decomposition of surface-bound PH2 to surface-bound PH and hydrogen adatom on Ir(111)
functional: rev-vdW-DF2
length of the breaking P-H bond in the transition state: 1.50 Å
absolute value of the transition-state imaginary frequency, frozen slab: 359 cm^-1
net QTAIM charge on the adsorbate in the transition state: 0.22 e
zero-point energy contribution to the forward activation barrier: -0.07 eV

PH* → H* + P* on Rh(211)
functional: rev-vdW-DF2
length of the breaking P-H bond in the transition state: 1.53 Å
absolute value of the transition-state imaginary frequency, frozen slab: 441 cm^-1
net QTAIM charge on the adsorbate in the transition state: 0.05 e
zero-point energy contribution to the forward activation barrier: -0.07 eV